{"compound": "hydroxylated α-Al2O3(0001) surface with 15.3 bridging OH groups per nm²", "system": "C atom (in a molecule with no bond to the surface; bonded to 3 H and C) of intact adsorbed SiMe3(OEt), θ = 0.73 nm⁻²", "method": "r²SCAN+rVV10", "C–H bond length [Å]": 1.09, "C-C bond distance [Å]": 1.52, "height z (z = 0 at the top heavy atom of the adsorbate-free surface) [Å]": 3.1}